Simulation summary

formula  case  functional  remark  result
SiCl₂(a) → SiCl(a) + Cl(a) on the Mo(111) facet  -  optB88-vdW//rev-vdW-DF2  not checked against measurements  reaction energy for separately adsorbed reactants and products -1.12 eV
methylated a-SiO₂ representing SiOCH, with surface densities of 2.8 nm⁻² for Si-CH₃ and 1.4 nm⁻² for OH  reaction O-H* + SiH3(NiPr2) → O-SiH2(NiPr2)* + H2 (SiH3(NiPr2) = (diisopropylamino)silane), supercell area of 1.45 nm²  r2SCAN+rVV10  not checked against measurements; one patch of a glass that a learned potential made; the slab may have a lower form  reaction energy from the separated reactants to the adsorbed products -1.65 eV; net reaction energy with reactants and products at infinite separation -1.61 eV; E_des of the gaseous product 0.03 eV
reaction Al(acac)(CH3)* → Al(acac)* + CH3* on Ru(0001)  acac: acetylacetonate  optB88-vdW//rev-vdW-DF2  this method puts whole depositions too far uphill  reaction energy for separately adsorbed reactants and products 0.33 eV
reaction Ti(CH3NCH2)(N(CH3)2)3* → Ti(N(CH3)2)3* + CH3NCH2* on Si-terminated C49-TiSi2(021) (axes a < c < b)  -  rev-vdW-DF2  this method puts whole depositions too far uphill  reaction energy for separately adsorbed reactants and products -0.17 eV